DFT results

Formula, Symmetry, Case, Theory, Result
SiZr2GeO8, Pmm2, at 0.5 GPa, PBE+D3(BJ), cell length a 3.204 Å; unit-cell parameter b 3.577 Å; c-axis lattice parameter 11.05 Å; crystallographic density Dx 5.391 g cm⁻³; average nearest-neighbor distance ⟨dNN⟩ 1.913 Å; smallest first-neighbour distance of zirconium 1.956 Å
W3MoGeSi7, Pm, -, r²SCAN, smallest first-neighbour distance of germanium 2.618 Å; longest Ge–X distance (X = first-shell neighbor) 2.665 Å
B3As3N8, Pm, -, GGA-PBE, "crystallographic density Dx 4.365 g cm⁻³; average nearest-neighbor distance ⟨dNN⟩ 1.655 Å; cell length a 7.232 Å; unit-cell parameter b 2.812 Å; c-axis lattice parameter 7.689 Å; ∠(a, c) of the conventional cell 116.1 degrees"
Zn2SSe, P-4m2, -, HSE06@PBE, computed electronic band gap 2.74 eV